Computed values

Formula  Space group  measured  Theory  Remark  Formation enthalpy [eV atom⁻¹]
rhombohedral AlNbC2  R-3m  -  MACE-MPA-0 (machine-learned potential)  -  0.0
tetragonal In5N3As2  I-4m2  -  PET-OMat-S (machine-learned potential)  -  0.1
murdochite-type Ni6MnO8  Fm-3m  -  DFT (PBEsol)  not the ground state; doubtful: it includes the strain energy of another functional's geometry  -0.8
rhombohedral InBPSb  R3m  -  rev-vdW-DF2  -  0.0
tetragonal HfWTe8  P422  -  DFT (r2SCAN)  doubtful: it includes the strain energy of another functional's geometry  -0.3
monoclinic ordered Sc0.875In0.125N  P2/m  -  DFT (PBE)  -  -1.6
alpha-bismuth fluoride  -  formation enthalpy -904 kJ/mol (cubic)  DFT (PBEsol)  -  -2.2
monoclinic HfNbIr2O8  C2/m  -  MS2  doubtful: it includes the strain energy of another functional's geometry  -2.0